At the DD-r2SCAN level, Sn on Hf's site next to interstitial H in monoclinic HfO2 [P21/c] (net spin 0 μB at charge -1 and 1 μB at charge -2, in a metastable form at charge -1) (remark: one charge is never the lowest (negative U); the pair isn't bound at some charges) shows a ΔQ (-1/-2) of 2.60 amu^½ Å and a largest single-atom relaxation between charge states -1 and -2 of 0.22 Å. At the BEEF-vdW on rev-vdW-DF2 geometries level, an ordered monolayer of the amine C18H39N (R-NH2 → RNH2*, R = octadecyl) on (111) face of bare iridium (5.24 molecules per nm², 1 per cell) (remark: this kind of calculation missed its lab check; such changes were mostly too negative) shows a work function change upon coating of -3.60 eV. According to optB86b-vdW, a bilayer of GaSe-type Ga2SSe (Se-Ga-Ga-S from the bottom) on ZrS2 midway between AbC AccA and AbC BaaB stacking (sites lettered from the bottom, anions in capitals, strained to a common lattice) (remark: not checked against measurements; sensitive to the choice of valence shells) has an energy relative to AbC AccA stacking of 20.19 meV per unit cell and an interlayer spacing d (between the facing atomic planes) of 3.192 Å. According to r2SCAN ΔSCF on r2SCAN+rVV10 geometries, a Ta atom (bonded to 5 N, and to O of the surface) of intact adsorbed Ta(NMe2)5 on amorphous Al2O3 bearing 7.2 OH groups per square nanometer (coverage 0.45 per nm²) (remark: its lab check passed, but had no case like this; one small patch, and a learned potential made the glass; the surface is metastable, as it has a lower form; partly dissociated, with a bond stretched by over 18%; its calibration, in a metal, may not carry over; at best metastable, as a reacted form is lower; a bond of the surface opens; less sure for a transition metal in a compound) has a Ta 4f7/2 core ionization energy (relative to the vacuum level of the surface with no adsorbate, calibrated using one experimental peak) of 29.46 eV. At the DFT-r2SCAN level, SiGe (F-43m) with V replacing 1.56% of the Si atoms (3.7×10²⁰ cm⁻³) (ordered alloy, periodic array of neutral dopants, at the undoped r2SCAN lattice) (remark: not checked against measurements) shows a spin-orbit correction to the Fermi level's depth below the valence band maximum of the undoped host with rigid bands at the same hole density of 0.053 eV. At the r2SCAN ΔSCF on r2SCAN+rVV10 geometries level, a surface O atom (bonded to Si, and to Si of the adsorbate; level with the adsorbate-free surface's top heavy atom) beside the adsorbed product of the step O-SiH2(NHtBu)* + O3 → O-SiH(NHtBu)(OOOH)* (earlier: SiH2(NHtBu)2 binds at O-H and loses NHtBu as tBuNH2) on hydroxylated α-cristobalite SiO2(101) (single silanols, 4.9 OH/nm²) (coverage 0.61 per nm²) (remark: its lab check passed, but had no case like this; the product may have lower forms) shows an O 1s core ionization energy (relative to the vacuum level of the surface with no adsorbate, calibrated using one experimental peak) of 538.04 eV, an O 1s core-level shift with respect to the substrate line of 0.07 eV, a ΔBE_initial(O 1s) vs. substrate peak of 0.04 eV and a final-state term of ΔE_B(O 1s) relative to the substrate peak of 0.03 eV. According to DFT-PBEsol, substitutional Hf on the Ta site at the 1/2⟨111⟩ screw dislocation in Ta [Im-3m, cubic] (Burgers vector 1/2⟨111⟩, line along ⟨111⟩, one defect per 8.5 Å of line) has a shortest interatomic distance to Hf at the core of 2.82 Å, a Löwdin atomic charge of Hf at the dislocation core of -0.08 e, a distance of the lowest-energy site from the dislocation core centre of 1.4 Å and a Voronoi excess volume of its most favourable core site before segregation of 2.5 %. At the RPBE level, SiC [F-43m, cubic] (under a constant hydrostatic tension of 2 GPa, in tension along [100], other stresses relaxed, stress and strain counted from the hydrostatic state) (remark: not checked against measurements) shows a theoretical tensile strength, taken at the first true-stress peak of 82.7 GPa and an engineering tensile strain at peak stress of 32.5 %. At the DFT-HSE06 level, nitrogen on the oxygen site with added hydrogen near the interface of a-Al2O3 on a-In3GaZn2O8 (0.1 Å into the amorphous In3GaZn2O8 from interface 1) (remark: one site in one model; the passivant doesn't stay bonded at the defect; this method missed its lab check) shows an isotropic hyperfine coupling constant A_iso of the 14N nucleus with the most spin density, charge state +3 of 33.2 MHz. At the rev-vdW-DF2 with HSE06 band edges level, Y_Bi in ferroelectric SrBi2Ta2O9 (with the pure elements as reservoirs) (remark: not checked against measurements) shows a defect formation energy E^f for a mid-gap Fermi level of -5.56 eV and a q minimizing the formation energy E_f(q) at E_F = E_g/2 above the VBM of 0.00 e. At the DFT-r2SCAN level, a Zn atom (bonded to 4 O; 2.38 Å from the defect) at interstitial H (charge -1; as a hydroxyl; nearest metals Zn at 2.4 Å, Zn at 2.5 Å, Zn at 2.5 Å, Zn at 2.6 Å and Ga at 2.8 Å) in gallium zinc oxide (amorphous, 1 Ga per 5 Zn) (remark: not checked against measurements; a learned potential made the glass; metals trap two of the electrons, and in HSE06 such forms are almost never as stable as charge +1; includes a lasting rearrangement of the glass; without the cell's charged background, about 0.2 eV higher per unit of positive charge; with the core hole its sign may differ) shows an initial-state ΔBE(Zn 1s) vs. the Zn mean in the defect-free film of 0.02 eV and an initial-state chemical shift of the Zn 1s XPS binding energy from the same atom's defect-free value of 0.20 eV. At the HISS level, the Ti_In–Va_In pair in bixbyite In2O3 [Ia-3, cubic] (on the In site with 6 O neighbours at a mean 2.18 Å and the In site with 6 O neighbours at a mean 2.19 Å, net spin 1 μB at charge +1 and 0 μB at charge 0) (remark: one charge is never the lowest (negative U); such values missed their lab check) shows a vertical absorption energy for exciting an electron from the defect at charge 0 to the conduction band of 2.80 eV. At the transition-state theory on RPBE with r2SCAN+rVV10's prefactor level, a single Nb adatom on the Au(111) surface (remark: the same calculation in r2SCAN+rVV10 missed its lab check on barriers; the adatom is metastable, as it's lower once it enters or rearranges the surface; the prefactor is assumed, and may be tenfold off; only a scale, as the barrier is under 3 kT) shows a rate per path of the adatom exchange mechanism with a surface-layer atom at 100 °C of 2.1e+11 s⁻¹, a rate per path of the adatom exchange mechanism with a surface-layer atom at 250 °C of 4.7e+11 s⁻¹ and a rate per path of the adatom exchange mechanism with a surface-layer atom at 400 °C of 7.3e+11 s⁻¹. According to r2SCAN ΔSCF on r2SCAN+rVV10 geometries, an O atom (in C5H7O2; bonded to C, and to 2 Rh of the surface) of the adsorbed product of the step Cu(acac)2 → Cu(acac)* + acac* on clean (111) surface of rhodium (coverage 1.01 per nm²) (remark: not checked against measurements; the product may have lower forms) has a work-function-corrected O 1s binding energy shift vs. O with 2 bonded H neighbours in H2O vapour (Φ of the adsorbate-free surface added) of -4.34 eV, an initial-state O 1s binding energy shift (vs. O bound to 2 H in gaseous H2O, work function of the adsorbate-free surface added) of 1.60 eV and a final-state (FS) term of the O 1s CLS (ref. O bound to 2 H in H2O gas, adsorbate-free surface WF added) of -5.94 eV. According to RPBE//r2SCAN+rVV10, the reaction Al* + 3 F* + 3 HI(g) → Al vacancy + AlI3(g) + 3 HF(g) at a top Al atom (originally bonded to 6 F) on α-AlF3(01-12), six-coordinated site (1.92 nm² cell) (remark: r2SCAN+rVV10 missed its lab check on which materials etch) has an overall ΔE per removed atom of 4.15 eV. At the HSE06 on r2SCAN geometries level, an O atom (bonded to 2 In, 1 Ga and 1 Zn; 2.98 Å from the defect) at an O vacancy holding two H (charge 0; as one H on metal and a hydroxyl; the missing O was bonded to 3 In; nearest metals In at 2.0 Å, In at 2.2 Å, In at 2.3 Å, Zn at 3.0 Å and In at 3.2 Å) in InGaZnO4 (amorphous) (remark: such values missed their lab check; a learned potential made the glass; includes a lasting rearrangement of the glass) shows a C_Q (e²qQ/h) of ¹⁷O of -1.67 MHz.